Task: estimate the DFT (r2SCAN) result for the As vacancy at the As core of the vacancy-type Frank partial dislocation in GaAs in F-43m (b = 1/3⟨111⟩, ξ = ⟨110⟩, SF plane (111), best core geometry from the search, supercell length 16.0 Å per defect along the line) (remark: this method missed its lab check in Si; may include the metastable core's own relaxation).
Answer: defect–dislocation binding energy for q = 0, positive for attraction 3.11 eV

Q: What does HSE06 on r²SCAN geometries give for W_Si at the Si core of the Frank partial bounding an intrinsic stacking fault in SiC in P63mc (4H polytype, b = 1/4[0001], u = ⟨11-20⟩, stacking-fault plane (0001), lowest-energy core model found, linear defect density 1 per 12.3 Å) (remark: the same calculation in r2SCAN missed its lab check in Si)?
A: The dislocation binding energy for a Fermi level 0.59 eV above the valence band maximum, positive if attractive is 1.25 eV and the dislocation binding energy for a Fermi level 2.27 eV above the valence band maximum, positive if attractive is 2.06 eV.

Task: estimate the HSE06 on r²SCAN geometries result for Pb on Si's site at the perfect 60° dislocation in Si in Fd-3m (Burgers vector 1/2⟨110⟩, line along ⟨110⟩, glide plane (111), core structure: glide set, with a 5/7 ring and its core atoms paired along the line, one defect per 15.4 Å of line) (remark: the same calculation in r2SCAN missed its lab check).
Answer: defect–dislocation binding energy for q = 0, positive for attraction 1.00 eV

Task: estimate the HSE06 on r²SCAN geometries result for Ni_In substitutional defect at a 30° Shockley partial with P core in InP in F-43m (Burgers vector 1/6⟨112⟩, line along ⟨110⟩, glide plane (111), core structure: glide set, with its core atoms paired along the line, one defect per 16.7 Å of line) (remark: the same calculation in r2SCAN missed its lab check in Si; includes the potential of a charged line, which depends on the cell).
Answer: dislocation binding energy for a Fermi level 0.55 eV above the valence band maximum, positive if attractive 0.47 eV and dislocation binding energy for a Fermi level 1.29 eV above the valence band maximum, positive if attractive 0.47 eV

Q: What does HSE06 on r²SCAN geometries give for undissociated screw dislocation with interstitial Pd at its core, in Ge in Fd-3m (Burgers vector 1/2⟨110⟩, line along ⟨110⟩, core structure: glide set, reconstructed with a double period, one defect per 16.1 Å of line) (remark: the same calculation in r2SCAN missed its lab check in Si; an electronic state is unsure)?
A: The dislocation binding energy for a Fermi level 0.17 eV above the valence band maximum, positive if attractive is 1.15 eV and the dislocation binding energy for a Fermi level 0.42 eV above the valence band maximum, positive if attractive is 1.15 eV.

Q: What does RPBE on PBEsol geometries give for substitutional Zr on the Ta site at the 1/2⟨111⟩ edge dislocation in Ta in Im-3m (dislocation with b = 1/2⟨111⟩ lying along ⟨112⟩ in the (110) slip plane, defect–image distance 8.0 Å along the line) (remark: the same calculation in r2SCAN missed its lab check)?
A: The dislocation binding energy E_b (E_b > 0 means attraction) is 0.59 eV.